First-principles data

| crystal | symmetry | theory | remark | Pugh's ductility index (B/G) | longitudinal wave velocity [km s⁻¹] | transverse speed of sound [km s⁻¹] | v$_{m}$ [km s⁻¹] | Debye temp. [K] | minimal lattice thermal conductivity (k$_{min}$) [W/mK] |
|---|---|---|---|---|---|---|---|---|---|
| WCrFe | Imma | DFT-r2SCAN | metallic, and in good metals electrons carry most of the heat | 2.05 | 5.48 | 2.98 | 3.32 | 424 | 1.2 |
| Ti2IrS6 | C2/m | r2SCAN+rVV10 | metallic, and in good metals electrons carry most of the heat | 1.89 | 3.96 | 2.21 | 2.46 | 274 | 0.65 |
| MgAg$_{8}$Al$_{2}$ | C2/m | DFT-r2SCAN | metallic, and in good metals electrons carry most of the heat | 3.30 | 4.10 | 1.90 | 2.14 | 249 | 0.67 |
| Rh5ZnIn4 | P4/mmm | DFT-r2SCAN | metallic, and in good metals electrons carry most of the heat | 2.43 | 5.01 | 2.58 | 2.89 | 343 | 0.90 |
| HfZr$_{3}$Rh$_{2}$ | P4mm | DFT-r2SCAN | metallic, and in good metals electrons carry most of the heat | 2.59 | 4.79 | 2.42 | 2.71 | 302 | 0.75 |
| SrIrPdGe$_{2}$ | P4/nmm | DFT-r2SCAN | metallic, and in good metals electrons carry most of the heat | 4.13 | 4.12 | 1.76 | 1.99 | 221 | 0.59 |
| gurimite (Ba$_{3}$V$_{2}$O$_{8}$) | - | DFT-r2SCAN | - | 2.26 | 4.94 | 2.61 | 2.92 | 345 | 0.89 |
| SrAg(SO$_{4}$)$_{2}$ | P$\bar{1}$ | DFT-r2SCAN | - | 2.29 | 4.59 | 2.41 | 2.69 | 344 | 0.96 |
| Sr(IO3)2 | P-1 | DFT-r2SCAN | - | 1.68 | 3.68 | 2.12 | 2.35 | 277 | 0.69 |
| Sc$_{6}$Fe$_{2}$Au | Immm | DFT-r2SCAN | metallic, and in good metals electrons carry most of the heat | 2.26 | 4.72 | 2.49 | 2.78 | 305 | 0.73 |
| K$_{3}$LiIrO$_{4}$ | C2/c | DFT-r2SCAN | - | 2.47 | 3.95 | 2.03 | 2.27 | 266 | 0.69 |
| ScNbCo$_{2}$Bi$_{2}$ | Pmn2$_{1}$ | DFT-r2SCAN | - | 1.86 | 4.68 | 2.62 | 2.92 | 326 | 0.78 |